First-principles data

According to optB88-vdW, Ge1 Si2 Ta1 W2 (space group Amm2) (remark: doubtful: it includes the strain energy of another functional's geometry) has an E_form of 0.27 eV atom⁻¹. According to GGA-PBEsol, Ag2 V1 (space group Immm) (remark: not the ground state; doubtful) has an E_form of 0.38 eV atom⁻¹.